| formula | space group | functional | remark | result |
|---|---|---|---|---|
| V2CS | P63/mmc | DFT (PBEsol) | - | lowest optical-branch frequency at the BZ center (negative for an imaginary mode) 126.2 cm^-1 |
| Ti4CoAg | P4/mmm | EAM (force field) | doubtful: it relaxed to a cell whose proportions differ from the given one's by over 8% | lowest optical-branch frequency at the BZ center (negative for an imaginary mode) 77.20 cm^-1 |
| Mg3S2Te | P63mc | DFT (PBEsol) | - | lowest optical-branch frequency at the BZ center (negative for an imaginary mode) 25.85 cm^-1; average high-frequency dielectric constant 4.785; mean long-wavelength refractive index 2.187 |
| Ag<sub>2</sub>Se<sub>3</sub> | #166 | rVV10 | - | lowest optical-branch frequency at the BZ center (negative for an imaginary mode) -53.52 cm^-1 |
| Ir<sub>2</sub>RuTi | #123 | DFT (PBEsol) | - | lowest optical-branch frequency at the BZ center (negative for an imaginary mode) 121.4 cm^-1 |
| Mn2Rh3Ge | P-3m1 | DFT (PBEsol) | - | lowest optical-branch frequency at the BZ center (negative for an imaginary mode) 146.1 cm^-1 |
| Pd<sub>6</sub>Rh<sub>2</sub>Mn | #12 | SevenNet-0 (machine-learned potential) | not the ground state | lowest optical-branch frequency at the BZ center (negative for an imaginary mode) 85.37 cm^-1 |
| ordered Mg<sub>0.25</sub>Hg<sub>0.75</sub>S | #160 | PET-OMAD-S (machine-learned potential) | - | lowest optical-branch frequency at the BZ center (negative for an imaginary mode) 19.25 cm^-1 |
| UCdO4 | Cmmm | DFT (PBEsol) | - | lowest optical-branch frequency at the BZ center (negative for an imaginary mode) 84.30 cm^-1; average high-frequency dielectric constant 5.409; mean long-wavelength refractive index 2.326 |
| WSi8 | I4/mmm | MACE-MPA-0 (machine-learned potential) | - | lowest optical-branch frequency at the BZ center (negative for an imaginary mode) -149.9 cm^-1 |
| Al<sub>2</sub>Rh<sub>3</sub>Ni<sub>3</sub> | #47 | hybrid DFT (HSE06) | doubtful | lowest optical-branch frequency at the BZ center (negative for an imaginary mode) -356.9 cm^-1 |
| ordered GaPSe<sub>1.5</sub>Te<sub>1.5</sub> | #10 | rVV10 | - | lowest optical-branch frequency at the BZ center (negative for an imaginary mode) -159.7 cm^-1 |